formula	space group	case	method	volume [Å³/atom]
PbHgSnS₃	P3m1	-	N12	24
SrAsH	P21/m	+1.6% biaxial strain in the (010) plane	PBEsol	22
V₂WTi₂	R-3m	-	SevenNet-l3i5 (machine-learned potential)	15
GeSbTe₃	P2₁/m	at 0.5 GPa	rVV10	31